Simulation summary

At the PBEsol + Landauer transport level, the symmetric tilt grain boundary in hcp Os with tilt axis [1-210] and grain boundary plane (20-23) (remark: the same calculation in r2SCAN missed its lab check) shows an area-specific resistance of 0.734 fΩ m², an electron reflection coefficient R (mean) of 51.1 % and an area-normalized Landauer conductance of 0.6960 ×10¹⁵ S/m². According to PBEsol + Landauer transport, the fcc Ag Σ3 [1-10] ATGB with (110)/(114) planes (remark: the same calculation in r2SCAN missed its lab check) has an area-specific resistance of 0.101 fΩ m², a mean probability of electron backscattering into the (110) grain for incidence from that grain of 10.0 %, a mean probability of electron backscattering into the (114) grain for incidence from that grain of 6.33 % and an area-normalized Landauer conductance of 0.8133 ×10¹⁵ S/m². At the r²SCAN + Landauer transport level, the bcc Mo(110) / 2 atomic planes of rock-salt TiN(001) / bcc Mo(110) junction (listed from the bottom up, matched at 7:5:7 surface cells, strained by up to 2.6%, each crystal's close-packed rows turned from the last one's by 9° then 9°) (remark: this method missed its lab check on sharp joins of pure metals; an idealized interface) shows an area-specific resistance of 1.50 fΩ m², an electron reflection coefficient R (mean) of 64.6 % and an area-normalized Landauer conductance of 0.4298 ×10¹⁵ S/m². At the r²SCAN + Landauer transport level, the Σ7 (111) twist grain boundary in rock-salt TiN (remark: this method missed its lab check on pure metals' clean boundaries; may not be converged) shows an area-specific resistance of 0.924 fΩ m², an electron reflection coefficient R (mean) of 55.0 % and an area-normalized Landauer conductance of 0.5950 ×10¹⁵ S/m². At the PBEsol + Landauer transport level, the fcc Ir(111)/NaCl-type TiN(001) (4 atomic layers)/fcc Ir(111) stack (listed from the bottom up, matched at 16:11:16 surface cells, strained by up to 2.4%, each crystal's close-packed rows turned from the last one's by 4° then 4°, the two leads aligned) (remark: the same calculation in r2SCAN missed its lab check on sharp joins of pure metals; an idealized interface; a lower structure may exist) shows an area-specific resistance of 2.51 fΩ m², an electron reflection coefficient R (mean) of 82.8 % and an area-normalized Landauer conductance of 0.3307 ×10¹⁵ S/m². According to PBEsol + Landauer transport, the Rh-rich planar antiphase boundary with habit plane (1 0 0) and shift vector 1/2[1 -1 1] in RhAl with the CsCl structure (remark: the same calculation in r2SCAN missed its lab check on pure metals' clean boundaries) has an area-specific resistance of 5.05 fΩ m², an electron reflection coefficient R (mean) of 70.8 % and an area-normalized Landauer conductance of 0.1403 ×10¹⁵ S/m². At the r²SCAN + Landauer transport level, the Ru(0001)/PdSi(010) junction between hcp Ru and MnP-type PdSi (listed from the bottom up, matched at 16:3 surface cells, strained by up to 1.6%, each crystal's close-packed rows turned from the last one's by 9°) (remark: this method missed its lab check on sharp joins of pure metals; an idealized interface; may not be converged; a lower structure may exist) shows an area-specific resistance of 1.85 fΩ m², a mean electron reflection probability for incidence from the lower Ru of 81.1 %, an average electron reflection probability on incidence from the upper PdSi of 35.6 % and an area-normalized Landauer conductance of 0.3157 ×10¹⁵ S/m². At the r²SCAN + Landauer transport level, the NiAl(110)/TaN(111)/NiAl(110) sandwich with CsCl-type NiAl and 11 atomic planes of Ta-terminated rock-salt TaN (listed from the bottom up, matched at 8:11:8 surface cells, strained by up to 2.4%, each crystal's close-packed rows turned from the last one's by 8° then 8°) (remark: this method missed its lab check on sharp joins of pure metals; an idealized interface; a layer is distorted or partly rebuilt; a lower structure may exist) shows an area-specific resistance of 3.10 fΩ m², an electron reflection coefficient R (mean) of 76.1 % and an area-normalized Landauer conductance of 0.2453 ×10¹⁵ S/m². At the PBEsol + Landauer transport level, the TiSi2(001)/S/TiSi2(001) sandwich structure (C54 TiSi2, 6.8 S atoms per nm²) (listed from the bottom up, close-packed rows parallel, with a the shortest axis and c the longest) (remark: the same calculation in r2SCAN missed its lab check on sharp joins of pure metals; an idealized interface; a lower structure may exist) shows an area-specific resistance of 2.48 fΩ m², an electron reflection coefficient R (mean) of 57.2 % and an area-normalized Landauer conductance of 0.2303 ×10¹⁵ S/m². According to r²SCAN + Landauer transport, the fcc Cu(111) / one sheet of 2H-MoS2 / fcc Cu(111) junction (listed from the bottom up, matched at 19:12:19 surface cells, strained by up to 0.1%, each crystal's close-packed rows turned from the last one's by 7° then 7°, the two leads twinned, taking the sheet's zigzag rows) (remark: this method missed its lab check on sharp joins of pure metals; an idealized interface) has an area-specific resistance of 2.29 fΩ m², an electron reflection coefficient R (mean) of 72.0 % and an area-normalized Landauer conductance of 0.3148 ×10¹⁵ S/m². At the r²SCAN + Landauer transport level, the MnP-type NiSi(010)/3.5 C atoms per nm²/MnP-type NiSi(010) junction (listed from the bottom up, close-packed rows parallel) (remark: this method missed its lab check on sharp joins of pure metals; an idealized interface) shows an area-specific resistance of 1.09 fΩ m², an electron reflection coefficient R (mean) of 37.7 % and an area-normalized Landauer conductance of 0.3470 ×10¹⁵ S/m². According to PBEsol + Landauer transport, the fcc Ir(111) – a-W2C – fcc Ir(111) junction, a-W2C melt-quenched and about 10 Å thick (the lowest in energy of 3 small samples, listed from the bottom up, close-packed rows parallel, the two leads aligned) (remark: the same calculation in r2SCAN missed its lab check on sharp joins of pure metals; a learned potential made the glass) has an area-specific resistance of 2.69 fΩ m², an electron reflection coefficient R (mean) of 83.9 % and an area-normalized Landauer conductance of 0.3115 ×10¹⁵ S/m². At the LAK + Landauer transport level, the Σ9 (110) twist grain boundary in bcc W (remark: the same calculation in r2SCAN missed its lab check) shows an area-specific resistance of 2.30 fΩ m², an electron reflection coefficient R (mean) of 61.7 % and an area-normalized Landauer conductance of 0.2678 ×10¹⁵ S/m². According to PBEsol + Landauer transport, the L12 Al3Sc(111) / 4 atomic planes of bcc W(110) / L12 Al3Sc(111) junction (listed from the bottom up, matched at 3:12:3 surface cells, strained by up to 2.6%, close-packed rows parallel, the two leads aligned) (remark: the same calculation in r2SCAN missed its lab check on sharp joins of pure metals; an idealized interface) has an area-specific resistance of 3.84 fΩ m², an electron reflection coefficient R (mean) of 68.1 % and an area-normalized Landauer conductance of 0.1773 ×10¹⁵ S/m². According to r²SCAN + Landauer transport, the asymmetric 44.4° grain boundary (1 -11 5)/(-1 -1 1) (Σ21) in bcc Mo (remark: this method missed its lab check; a form of nearly equal energy has another resistance) has an area-specific resistance of 0.820 fΩ m², a mean probability of electron backscattering into the (1 -11 5) grain for incidence from that grain of 50.0 %, a mean probability of electron backscattering into the (-1 -1 1) grain for incidence from that grain of 49.7 % and an area-normalized Landauer conductance of 0.6081 ×10¹⁵ S/m². According to LAK + Landauer transport, the bcc Mo(110) / C40 VSi2(0001) junction (listed from the bottom up, matched at 10:4 surface cells, strained by up to 0.8%, each crystal's close-packed rows turned from the last one's by 4°) (remark: the same calculation in r2SCAN missed its lab check on sharp joins of pure metals; an idealized interface) has an area-specific resistance of 2.69 fΩ m², a mean electron reflection probability for incidence from the lower Mo of 79.5 %, an average electron reflection probability on incidence from the upper VSi2 of 43.1 % and an area-normalized Landauer conductance of 0.2275 ×10¹⁵ S/m². At the PBEsol with spin–orbit coupling + Landauer transport level, the (11-23) twin boundary in WC-type WC (remark: the same calculation in r2SCAN missed its lab check on pure metals' clean boundaries) shows an area-specific resistance of 9.06 fΩ m², an electron reflection coefficient R (mean) of 70.6 % and an area-normalized Landauer conductance of 0.07794 ×10¹⁵ S/m². According to LAK + Landauer transport, the interface between fcc Rh(111) and FeB-type TiSi(010) (listed from the bottom up, matched at 15:3 surface cells, strained by up to 1.9%, each crystal's close-packed rows turned from the last one's by 8°) (remark: the same calculation in r2SCAN missed its lab check on sharp joins of pure metals; an idealized interface; a lower structure may exist) has an area-specific resistance of 4.55 fΩ m², a mean electron reflection probability for incidence from the lower Rh of 93.3 %, an average electron reflection probability on incidence from the upper TiSi of 41.5 % and an area-normalized Landauer conductance of 0.1481 ×10¹⁵ S/m². At the r²SCAN + Landauer transport level, the Σ11 (332)/[1-10] symmetrical tilt grain boundary in fcc copper (remark: this method missed its lab check) shows an area-specific resistance of 0.185 fΩ m², an electron reflection coefficient R (mean) of 17.2 % and an area-normalized Landauer conductance of 0.9300 ×10¹⁵ S/m². At the PBEsol + Landauer transport level, the fcc rhodium (111) junction containing 3.6 fluorine atoms per square nanometre at the interface (listed from the bottom up, close-packed rows parallel, the two leads aligned) (remark: the same calculation in r2SCAN missed its lab check on sharp joins of pure metals; an idealized interface; its magnetic state is unsure) shows an area-specific resistance of 0.167 fΩ m², an electron reflection coefficient R (mean) of 26.6 % and an area-normalized Landauer conductance of 1.591 ×10¹⁵ S/m². According to r²SCAN + Landauer transport, the Σ19 (116)[1-10] symmetric tilt grain boundary in CsCl-type RuAl (remark: this method missed its lab check on pure metals' clean boundaries; its magnetic state is unsure; may not be converged) has an area-specific resistance of 0.700 fΩ m², an electron reflection coefficient R (mean) of 47.5 % and an area-normalized Landauer conductance of 0.6779 ×10¹⁵ S/m². At the LAK + Landauer transport level, the 19.1° [111] asymmetric tilt grain boundary (-1 5 -4)/(-1 2 -1) in fcc Ir (remark: the same calculation in r2SCAN missed its lab check) shows an area-specific resistance of 0.633 fΩ m², a mean probability of electron backscattering into the (-1 5 -4) grain for incidence from that grain of 55.5 %, a mean probability of electron backscattering into the (-1 2 -1) grain for incidence from that grain of 55.4 % and an area-normalized Landauer conductance of 0.8766 ×10¹⁵ S/m². According to PBEsol with spin–orbit coupling + Landauer transport, the bcc W(110) / C40 NbSi2(0001) junction (listed from the bottom up, matched at 11:4 surface cells, strained by up to 2.1%, each crystal's close-packed rows turned from the last one's by 11°) (remark: the same calculation in r2SCAN missed its lab check on sharp joins of pure metals; an idealized interface) has an area-specific resistance of 2.88 fΩ m², a mean electron reflection probability for incidence from the lower W of 72.7 %, an average electron reflection probability on incidence from the upper NbSi2 of 43.7 % and an area-normalized Landauer conductance of 0.2024 ×10¹⁵ S/m². At the r²SCAN + Landauer transport level, the CsCl-type NiAl(110)/12.1 N atoms per nm²/CsCl-type NiAl(110) junction (listed from the bottom up, close-packed rows parallel) (remark: this method missed its lab check on sharp joins of pure metals; an idealized interface; it has moments that may be an artifact; a lower structure may exist) shows an area-specific resistance of 3.47 fΩ m², an electron reflection coefficient R (mean) of 78.1 % and an area-normalized Landauer conductance of 0.2248 ×10¹⁵ S/m². According to PBEsol + Landauer transport, the (32-52) boundary between twin-related grains of WC-type MoP (remark: the same calculation in r2SCAN missed its lab check on pure metals' clean boundaries) has an area-specific resistance of 2.88 fΩ m², an electron reflection coefficient R (mean) of 65.2 % and an area-normalized Landauer conductance of 0.2263 ×10¹⁵ S/m². According to PBEsol + Landauer transport, the fcc Cu(111) / I4/mmm Pt2Si(112) junction (listed from the bottom up, matched at 16:4 surface cells, strained by up to 2.4%, each crystal's close-packed rows turned from the last one's by 10°) (remark: the same calculation in r2SCAN missed its lab check on sharp joins of pure metals; an idealized interface) has an area-specific resistance of 1.04 fΩ m², a mean electron reflection probability for incidence from the lower Cu of 57.7 %, an average electron reflection probability on incidence from the upper Pt2Si of 39.7 % and an area-normalized Landauer conductance of 0.4706 ×10¹⁵ S/m². At the PBEsol + Landauer transport level, a junction of two C11b WSi2(110) leads separated by 7 atomic planes of N-terminated NaCl-type TaN(111) (listed from the bottom up, matched at 3:7:3 surface cells, strained by up to 3.4%, each crystal's close-packed rows turned from the last one's by 19° then 19°) (remark: the same calculation in r2SCAN missed its lab check on sharp joins of pure metals; an idealized interface; a layer is distorted or partly rebuilt; sensitive to the cell, as the crystal has few channels; a lower structure may exist) shows an area-specific resistance of 33.2 fΩ m², an electron reflection coefficient R (mean) of 82.5 % and an area-normalized Landauer conductance of 0.02484 ×10¹⁵ S/m². According to r²SCAN + Landauer transport, the Σ29 (730)[001] symmetric tilt grain boundary in bcc Nb (remark: this method missed its lab check; may depend on the cell's size) has an area-specific resistance of 0.630 fΩ m², an electron reflection coefficient R (mean) of 54.7 % and an area-normalized Landauer conductance of 0.8679 ×10¹⁵ S/m². At the r²SCAN + Landauer transport level, the (112)[1-10] symmetric tilt grain boundary in C11b WSi2 (remark: this method missed its lab check on pure metals' clean boundaries; sensitive to the cell, as the crystal has few channels; may not be converged) shows an area-specific resistance of 10.6 fΩ m², an electron reflection coefficient R (mean) of 61.1 % and an area-normalized Landauer conductance of 0.05754 ×10¹⁵ S/m². At the r²SCAN + Landauer transport level, the C11b MoSi2(110) / 7.1 B atoms per nm² / C11b MoSi2(110) junction (listed from the bottom up, close-packed rows parallel) (remark: this method missed its lab check on sharp joins of pure metals; an idealized interface; sensitive to the cell, as the crystal has few channels; a lower structure may exist) shows an area-specific resistance of 3.78 fΩ m², an electron reflection coefficient R (mean) of 29.9 % and an area-normalized Landauer conductance of 0.07921 ×10¹⁵ S/m². According to PBEsol + Landauer transport, a ~5 Å melt-quenched TiN barrier between hcp Ru(0001) contacts (the lowest in energy of 3 small samples, listed from the bottom up, close-packed rows parallel) (remark: the same calculation in r2SCAN missed its lab check on sharp joins of pure metals; a learned potential made the glass; the film has reacted with the leads) has an area-specific resistance of 2.09 fΩ m², an electron reflection coefficient R (mean) of 77.9 % and an area-normalized Landauer conductance of 0.3724 ×10¹⁵ S/m². At the LDA + Landauer transport level, the BCC Mo(110)/FCC Cu(111) contact with 28.4 × 10¹⁴ atoms/cm² of interfacial oxygen (listed from the bottom up, matched at 11:14 surface cells, strained by up to 1.7%, each crystal's close-packed rows turned from the last one's by 4°) (remark: the same calculation in r2SCAN missed its lab check on sharp joins of pure metals; an idealized interface; its magnetic state is unsure) shows an area-specific resistance of 4.42 fΩ m², a mean electron reflection probability for incidence from the lower Mo of 84.4 %, an electron reflection coefficient R (mean), top Cu side incidence of 83.0 % and an area-normalized Landauer conductance of 0.1893 ×10¹⁵ S/m².